Computed values

[DFT (LDA)] antiparallel (AP) bilayer with PtSe₂ above ZrS₂ in the sliding transition from initial AbC AcB to final AbC BaC stacking, stacking written from the bottom layer up, anion sites capitalized, lattice mismatch fully accommodated by strain (remark: not checked against measurements): peak interlayer shear stress (out of AbC AcB stacking) = 437 MPa
[transition-state theory on r²SCAN+rVV10] Cu₂O(100) with a bridging OH density of 5.6 nm⁻², as a model of the native oxide on Cu, reaction Ru(EtCp)2 → C14H17Ru* + H* (by C-H scission, and then H2O leaves to the gas; Ru(EtCp)2 = bis(ethylcyclopentadienyl)ruthenium) at a full inhibitor layer of acetylacetone (enol) (bound by Hacac + OH* → C5H7O2* + H2O; 2.8 per nm²), 1.43 nm² slab cell, gas phase at 10 Pa (remark: not checked against measurements; with estimated vibrations): Arrhenius activation energy for reaction from the adsorbed state (250 °C) = 2.69 eV, lg(A/s⁻¹) for the forward reaction of the adsorbed reactant, T = 250 °C = 14.0, lg(k/s⁻¹) for the reaction starting from the adsorbed state, 250 °C = -11.9, decadic logarithm of the reverse reaction rate constant, k in s⁻¹, at 250 °C = 7.3, Arrhenius activation energy of the gaseous product's desorption step, 250 °C = 1.53 eV, log10(ν_des / s⁻¹) of the gaseous product at 250 °C = 16.5
[r²SCAN+rVV10 with HSE06 band edges + a hydrogenic model with r²SCAN's band mass] trigonal Te, substitutional germanium atom (Ge_Te), under the most favourable growth conditions for the dopant, Δμ_Ge = -0.13 eV and Δμ_Te = 0 eV relative to the elemental phases (remark: an unsure finite-size correction; not converged with the cell's size; not checked against measurements): defect formation energy of the 0 charge state for E_F at the valence band edge = 1.37 eV
[BEEF-vdW on rescaled rev-vdW-DF2 geometries] outward migration of oxygen at the aluminum-terminated θ-CuAl₂(001) surface, oxygen overlayer of 9.6 atoms/nm² (7 per cell), most loosely bound atom migrating from its most stable interstitial site in the top 2.15 Å to its most stable adsorption site, others left adsorbed (remark: not checked against measurements; the layer reconstructs the surface, and other reconstructions may be lower; a host atom moved far off its site; a whole plane shifted sideways, so it may depend on the slab's size): overall barrier height excluding zero-point energy = 0.86 eV
[rev-vdW-DF2] dissociation of adsorbed CH₂CO into adsorbed CHCO and H on Ir(111) (remark: this method missed its lab check): E_a from the adsorbed reactant = 0.38 eV, apparent activation energy relative to the gas-phase reactant = -1.46 eV
[optB88-vdW//r²SCAN+rVV10] amorphous SiO2 with 4.1 OH per nm², reaction [CH3O3S]* + Ru(EtCp)2 → EtCp* + [CH3O3S]Ru(EtCp) (Ru(EtCp)2 = bis(ethylcyclopentadienyl)ruthenium) at a full inhibitor layer of methanesulfonic acid (bound by MeSO3H + OH* → CH3SO3* + H2O; 3.4 per nm²), 1.45 nm² cell (remark: not checked against measurements; from a constrained structure, not a true saddle; one patch of a glass that a learned potential made; the constraint may raise the top; the slab has a lower form): energy of the transition state with respect to the separated reactants = 2.42 eV, E_a from the adsorbed state = 3.42 eV
[DFT-r2SCAN] Mn-for-Rh substitution at the Σ5 (310)[001] symmetric tilt grain boundary in RhAl of CsCl type, one impurity atom per 0.84 nm² (remark: not checked against measurements): ΔW_sep per solute atom (Rice-Wang), solute at the most stable site of either fracture surface, negative for embrittlement = -1.35 eV, work of separation with solute minus that without, per area (solute at the most stable site of either fracture surface) = -0.26 J/m², surface segregation energy from a substitutional site in bulk RhAl, solute at its most stable site on either fracture surface (negative if bound) = -2.15 eV
[DFT-r2SCAN] Σ49 (9-14)[11-2] symmetric tilt grain boundary in bcc Nb (remark: not checked against measurements; a lower structure may exist; may depend on the cell's size): ideal work of separation = 3.56 J/m²
[DFT-PBEsol] Mo(110) with Co in a quarter of its top layer (remark: the added element's arrangement is assumed): E_vac − E_F = 4.5 eV
[LAK + Boltzmann transport with a constant mean free path] IrPdB (Fdd2, #43), r2SCAN-relaxed structure, c < a < b (remark: not checked against measurements): [ρ(B) − ρ(0)]/ρ(0) (orbital, B ⊥ J, mean of three axes, Bλ = 100 T nm) = 1.7 %, [ρ(B) − ρ(0)]/ρ(0) (orbital, B ⊥ J, mean of three axes, Bλ = 1000 T nm) = 51 %, longitudinal orbital MR ratio [ρ(B) − ρ(0)]/ρ(0) at Bℓ = 100 T nm, three-axis mean = 0.96 %, longitudinal orbital MR ratio [ρ(B) − ρ(0)]/ρ(0) at Bℓ = 1000 T nm, three-axis mean = 22 %
[B2GP-PLYP-D3(BJ)//ωB97X-D3(BJ)] gaseous Htriaz, name: 1,3-diisopropyltriazene (remark: not checked against measurements; more diffuse functions might bind the anion more; the ion is at best metastable): first VDE of the corresponding monoanion = -0.06 eV
[harmonic transition-state theory on rev-vdW-DF2] dissociation step *CNH₂ → *NH₂ + *C on the Al-terminated (100) facet of RuAl (remark: this method missed its lab check on barriers): log10 k_f(200 °C) in s⁻¹ = 7.2, log10 k_f(300 °C) in s⁻¹ = 8.4, log10 k_f(400 °C) in s⁻¹ = 9.2, log₁₀(k_−1/s⁻¹), reverse step, per site with θ = 1 for each reacting adsorbate, T = 300 °C = 0.8